Simulation summary

Q: What does RPBE on rescaled rev-vdW-DF2 geometries give for atomic nitrogen incorporated interstitially just below the Si-terminated (011) facet of IrSi (axes b < a < c, the most weakly bound atom of an adsorbed layer of 5.1 N atoms/nm² (4 per cell), with the others left on the surface, most stable site up to 2.15 Å deep) (remark: the same calculation in rev-vdW-DF2 missed its lab check on pure metals; the layer reconstructs the surface, and other reconstructions may be lower; a whole plane shifted sideways, so it may depend on the slab's size; metastable, as a structure with another adatom moved lies lower; reference state: metastable, as a structure with two adatoms bonded lies lower)?
A: The relative energy vs. surface N is 1.13 eV.